Within r²SCAN+rVV10, Cs2SiBr6 (Fm-3m) is found to have a ⟨V_Bader⟩(Cs) of 35.8 Å³, a ⟨V_Bader⟩(Si) of 6.7 Å³ and a ⟨V_Bader⟩(Br) of 35.8 Å³.